Computed values

tetragonal ZnAl<sub>2</sub>SiP<sub>4</sub> [I-42m] by MACE-MPA-0+D3(BJ) (machine-learned potential) → formation energy -0.4 eV/atom
rhombohedral Mg<sub>2</sub>Be<sub>3</sub>S<sub>2</sub>Se<sub>3</sub> [R3m] by PBEsol → formation energy -1.0 eV/atom
SiGe3S4Se4 [P1] by HSE06+D3(BJ) → formation energy -0.5 eV/atom
KRhS2 [P-3m1] by r2SCAN+D3(BJ)-ATM → formation energy -1.0 eV/atom
monoclinic In<sub>3</sub>Al<sub>3</sub>P<sub>5</sub>Bi [Cm] by optB86b-vdW (remark: doubtful: it includes the strain energy of another functional's geometry) → formation energy -0.3 eV/atom
tetragonal LaScO<sub>2</sub>Te [I4mm] by r²SCAN → formation energy -3.1 eV/atom
orthorhombic VMoP<sub>2</sub> [Imm2] by r2SCAN+D3(BJ)-ATM → formation energy -0.8 eV/atom
orthorhombic VW<sub>2</sub>MoSi<sub>8</sub> [Pmmm] by HSE06 → formation energy -0.4 eV/atom
Ca4PBr5 [C2/m] by PBEsol → formation energy -2.0 eV/atom
monoclinic In<sub>3</sub>AlP<sub>3</sub>Sb [Cm] by LDA (remark: doubtful: it includes the strain energy of another functional's geometry) → formation energy -0.2 eV/atom
rhombohedral InGa<sub>3</sub>BSb<sub>5</sub> [R3m] by BLYP → formation energy 0.0 eV/atom
GaAlPSb [R3m] by r²SCAN → formation energy -0.4 eV/atom
tetragonal Ti<sub>6</sub>Mo<sub>2</sub>CuNi<sub>3</sub> [I4mm] by AM05 (remark: doubtful: it includes the strain energy of another functional's geometry) → formation energy -0.2 eV/atom
monoclinic In<sub>2</sub>GeI<sub>4</sub> [C2/m] by MACE-MPA-0 (machine-learned potential) → formation energy -0.5 eV/atom
orthorhombic Ca<sub>2</sub>AuCu [Amm2] by LDA → formation energy -0.5 eV/atom
triclinic Cd<sub>2</sub>Mg<sub>3</sub>ZnTe<sub>6</sub> [P1] by r²SCAN → formation energy -0.8 eV/atom